Simulation summary

crystal & symmetry & theory & r2SCAN-calculated ε$_{inf}$ \\
\hline
trigonal InHfSe$_3$ & P-3m1 & DFT (r2SCAN) & 8.11 \\